Calculated properties

r2SCAN run on amorphous InGaZnO4 of low density (5.53 g/cm³), O atom (bonded to 2 In and 1 Zn; 3.77 Å from the defect) at an O vacancy (charge +2; the missing O was bonded to 3 In and 1 Ga; nearest metals Ga at 2.1 Å, In at 2.4 Å, In at 2.4 Å, In at 2.6 Å and In at 3.1 Å) (remark: not checked against measurements; a learned potential made the glass; without the cell's charged background, about 0.2 eV higher per unit of positive charge; with the core hole its sign may differ) finished: initial-state oxygen 1s core-electron binding energy minus its mean value in the film without defects = -0.47 eV, O 1s BE shift (initial state only, same atom, defective minus pristine) = 0.12 eV